Computed values

Rh (rhodium metal) [Fm-3m], cleavage through a sheet of Ca on Rh sites in the (111) plane, Ca areal density 4.0 nm⁻², i.e. 1 per 4 in-plane primitive cells, uncharged cell, interlayer spacing 2.19 Å at the cut by r2SCAN (remark: not checked against measurements; r2SCAN probably overstates the clean faces' magnetism) => change in rigid work of separation per Ca atom relative to the pure crystal -0.81 eV, ideal cleavage strength (rigid separation) 28.7 GPa, relative change in peak traction with respect to the pure crystal -16.8 %